Simulation summary

Q: What does r2SCAN+D3(BJ)-ATM give for N-site Cl (next to 2 Hf and 4 Sc) in scandium hafnium nitride Sc$_5$Hf$_3$N$_8$ (R$\bar{3}$m) (1/16 substitution) (remark: doubtful: it includes the strain energy of another functional's geometry)?
A: The substitution energy E$_{sub}$ is 4.02 eV.

Q: What does PET-OMAD-S (machine-learned potential) give for a neutral vacant La site (next to 5 P and 1 Sb) in ordered LaP$_{0.8}$Sb$_{0.2}$ (C2/m) (30-atom simulation cell, with respect to the elemental phases)?
A: The E$_f$ is 4.49 eV.

Q: What does PET-OMat-S (machine-learned potential) give for a (10$\bar{1}$0)-oriented surface of Ca$_3$Sn intermetallic (P6$_3$/m) (12.4 Å thick)?
A: The specific surface energy is 0.53 J m-2.

Task: estimate the MACE-MPA-0 (machine-learned potential) result for Ge$_3$SiC (Cm).
Answer: enthalpy of formation 0.33 eV per atom

Q: What does r2SCAN give for a (110)-oriented surface of magnesium silver phosphide MgAgP (F$\bar{4}$3m) (6.4 Å thick)?
A: The specific surface energy is 0.81 J m-2.

Task: estimate the GFN1-xTB (tight binding) result for Sn$_2$Ge$_2$Si$_3$C (Pm) (remark: doubtful: it includes the strain energy of another functional's geometry).
Answer: mixing energy relative to Ge$_4$Si$_3$C and Sn$_4$Si$_3$C in the R3m structure -137.5 meV/atom

Task: estimate the PBEsol result for a neutral Ti antisite on the Pd site in TiPdCuIn intermetallic (F$\bar{4}$3m) (32-atom simulation cell, with respect to the elemental phases).
Answer: E$_f$ 1.93 eV

Task: estimate the PBEsol result for In-site Si in ordered Sc$_{0.75}$In$_{0.25}$N (I4/mmm) (1/4 substitution) (remark: doubtful).
Answer: net magnetic moment of the simulation cell (spin only) 0.330 μB and highest spin moment of any atom 0.038 μB